Calculated properties

dried amorphous SiO2 substrate with exposed, strained silicon sites and 1.4 × 10¹⁴ free OH groups per cm², C atom (in C3H8N; bonded to 3 H and N) of reacted Zr(NEtMe)4 (split into C9H24N3Zr (on O and Si) and C3H8N (on Si)), coverage 0.69 × 10¹⁴ cm⁻²
functional: r2SCAN ΔSCF on r2SCAN+rVV10 geometries
remark: its lab check passed, but had no case like this; one small patch, and a learned potential made the glass; the surface is metastable, as it has a lower form; other products may be lower
C 1s core ionization energy (relative to the vacuum level of the surface with no adsorbate, calibrated using one experimental peak): 290.37 eV